Calculated properties

1. wurtzite CdTe(10-10) surface (space group P63mc), 4.0 Å thin film: LDA electron affinity 4.05 eV; vs expt.: CdTe (F-43m): electron affinity 4.28 eV (p-type)
2. triclinic HfTiZr2O8 (space group P-1): PBEsol (remark: doubtful: the cell and its end members may not have kept one structure) energy of mixing from HfZrO4 and TiZrO4 in the P21/c structure 8.172 meV/atom